We ran r2SCAN+rVV10 shifted to the HSE06 gap on CsRbVSe3 (space group C2/m) and found that its refractive index nb at 589 nm is 2.04, its real part of the refractive index at 589 nm with the electric field 14° off the a axis is 2.30 and its principal refractive index at 589 nm (axis inclined 51° to c) is 2.44.
When Sr5La3Mn4W4O24 (space group P1, No. 1) is calculated with r2SCAN+U shifted to the HSE06 gap, the index of refraction at 20° to the b-axis for a wavelength of 589 nm is 2.16, the real part of the refractive index at 589 nm with the electric field 20° off the a axis is 2.27 and the refractive index at 589 nm nearly normal to the ab plane is 2.34.
We ran r2SCAN shifted to the HSE06 gap on LiUO2(PO4) (lithium uranyl phosphate) (space group P-1, No. 2) and found that its real part of the refractive index at 589 nm with the electric field 46° off the a axis is 1.70, its real part of the refractive index at 589 nm with the electric field 45° off the a axis is 1.74 and its index of refraction at 43° to the b-axis for a wavelength of 589 nm is 1.77.
When Rb3BaNi2F9 (space group P-3m1, No. 164) is calculated with r2SCAN+U shifted to the HSE06 gap, the refractive index perpendicular to the c axis at 589 nm is 1.51 and the refractive index along the c axis at 589 nm is 1.52.
We ran r2SCAN+rVV10 shifted to the HSE06 gap on CaReBr6 (space group R-3, No. 148) and found that its refractive index perpendicular to the c axis at 589 nm is 2.29 and its refractive index along the c axis at 589 nm is 2.32.
We ran r2SCAN+rVV10 shifted to the HSE06 gap on BiAuIn4Se8 (space group R3m, No. 160) and found that its refractive index perpendicular to the c axis at 589 nm is 3.59 and its refractive index along the c axis at 589 nm is 3.65.
We ran r2SCAN shifted to the HSE06 gap on SrCaSn(PO4)2 (space group P21/m, No. 11) and found that its principal refractive index at 589 nm (axis inclined 53° to c) is 1.75, its real part of the refractive index at 589 nm with the electric field 37° off the a axis is 1.77 and its refractive index nb at 589 nm is 1.77.
We ran r2SCAN shifted to the HSE06 gap on KNbB2O6 (space group Pmn21, No. 31) and found that its refractive index along the a axis at 589 nm is 1.77, its refractive index nb at 589 nm is 1.81 and its refractive index along the c axis at 589 nm is 1.78.